PBE predicts that Ga₄Al₄N₇As (space group No. 6) has a minimum first-shell distance around As of 2.269 Å and a longest As–neighbour distance in the first coordination sphere of 2.325 Å.
r2SCAN gives B₆N₅As (space group No. 8) a minimum first-shell distance around As of 1.860 Å and a longest As–neighbour distance in the first coordination sphere of 1.910 Å.
r2SCAN predicts that In₄Ga₃P₆As (space group No. 8) has a minimum first-shell distance around As of 2.456 Å and a longest As–neighbour distance in the first coordination sphere of 2.633 Å.
PBEsol gives ScVGaAs (space group No. 31) (remark: doubtful) a minimum first-shell distance around As of 2.555 Å.